Computed values

| crystal | system | theory | remark | isotropic part of the 29Si hyperfine tensor at the atom with the largest spin, charge state 0 [MHz] |
|---|---|---|---|---|
| defect complex of an oxygen vacancy and an added fluorine atom near the a-SiO2/a-InGaZnO4 heterointerface (model 2) | 5.7 Å into the a-SiO2 from interface 2 | hybrid DFT (HSE06) | one site in one model; this method missed its lab check | -1082.7 |